r2SCAN predicts that Ca4Pd2Au intermetallic (No. 166) has a lattice constant a of 5.005 Å and a lattice constant c of 24.49 Å.
r2SCAN predicts that CoK5SeO2 (No. 123) has a lattice constant a of 5.296 Å and a lattice constant c of 8.727 Å.
PBEsol predicts that Gd substituting for Lu in FrLuS2 (P63/mmc) (1 in 8) has a lattice constant a of 3.984 Å, a lattice constant c of 16.09 Å, a mean distance from the doped site to its 6 nearest neighbours of 2.754 Å and a change in volume per atom of 0.819 %.
r2SCAN gives a Fe-for-Si substitution in hafnium platinum silicide (HfPtSi) (No. 62) (1 out of 8) a lattice constant a of 6.556 Å, a lattice constant b of 3.896 Å, a lattice constant c of 7.543 Å, a mean distance from the doped site to its 9 nearest neighbours of 2.649 Å and a change in volume per atom of 0.354 %.
r2SCAN gives TiAl6 intermetallic (No. 12) a lattice constant a of 9.563 Å, a lattice constant b of 2.838 Å, a lattice constant c of 8.426 Å, a density of 3.078 g/cm³, a mean distance to the nearest neighbour of 2.764 Å and a β of the conventional cell of 98.22 °.
r2SCAN gives Cd4ZnSeTe4 (Cm) a lattice constant a of 14.94 Å, a lattice constant b of 4.509 Å and a lattice constant c of 11.04 Å.
r2SCAN predicts that Y2ScGa2 intermetallic (No. 127) has a lattice constant a of 7.497 Å and a lattice constant c of 4.240 Å.
r2SCAN gives a K-for-Ba substitution in BaSr intermetallic (No. 194) (1 out of 18) a lattice constant a of 4.404 Å, a lattice constant c of 14.50 Å, a mean distance from the doped site to its 12 nearest neighbours of 4.426 Å and a change in volume per atom of 0.417 %.
r2SCAN predicts that zirconium nickel copper silicide (ZrNiCuSi2) (No. 119) has a lattice constant a of 3.739 Å, a lattice constant c of 9.914 Å, a density of 6.461 g/cm³, a mean distance to the nearest neighbour of 2.409 Å and a shortest distance between two atoms of 2.290 Å.
r2SCAN predicts that a Fe-for-Ga substitution (3-fold site) in strontium gallium nitride (Sr6Ga5N) (No. 167) (1 out of 10) has a lattice constant a of 7.567 Å, a lattice constant c of 40.49 Å, a mean distance from the doped site to its 3 nearest neighbours of 2.579 Å and a change in volume per atom of 1.028 %.
r2SCAN predicts that Bi3SeS3 (P21/m) has a lattice constant a of 9.097 Å, a lattice constant b of 3.882 Å and a lattice constant c of 11.42 Å.
PBEsol gives a Rb-for-Ba substitution in barium nickelate (BaNiO3) (No. 186) (1 out of 6) a lattice constant a of 5.612 Å, a lattice constant c of 4.792 Å, a mean distance from the doped site to its 18 nearest neighbours of 3.126 Å and a change in volume per atom of 0.913 %.
r2SCAN gives a Fe-for-Mn substitution (site 1 of 3) in MnGa intermetallic (No. 166) (1 out of 13) a lattice constant a of 12.77 Å, a lattice constant c of 7.971 Å, a mean distance from the doped site to its 12 nearest neighbours of 2.584 Å and a change in volume per atom of 1.316 %.
PBEsol gives Pb8Se5Te3 (P2/m) a lattice constant a of 7.629 Å, a lattice constant b of 4.406 Å and a lattice constant c of 14.61 Å.
HSE06 gives Ge4S2SeTe (R3m) a lattice constant a of 3.916 Å, a lattice constant c of 41.72 Å, a density of 5.046 g/cm³, a mean distance to the nearest neighbour of 2.624 Å and a shortest distance between two atoms of 2.554 Å.
r2SCAN predicts that Pt2Ni8Ga intermetallic (No. 12) has a lattice constant a of 12.95 Å, a lattice constant b of 3.621 Å, a lattice constant c of 5.717 Å, a density of 11.98 g/cm³, a mean distance to the nearest neighbour of 2.479 Å and a β of the conventional cell of 106.0 °.